| Crystal | Symmetry | System | Theory | Length of the most stretched In–As bond at 15% tensile strain [Å] | Length of the most stretched In–As bond at 18% tensile strain [Å] | Length of the most stretched In–As bond at 21% tensile strain [Å] | Length of the most stretched In–As bond at 24% tensile strain [Å] | Length of the most stretched In–As bond at 27% tensile strain [Å] | Length of the most stretched In–As bond at 30% tensile strain [Å] |
|---|---|---|---|---|---|---|---|---|---|
| indium monoarsenide | F-43m | under uniaxial strain perpendicular to (100), in-plane lattice parameters fixed | r²SCAN | 2.784 | 2.813 | 2.843 | 2.873 | 2.903 | 2.934 |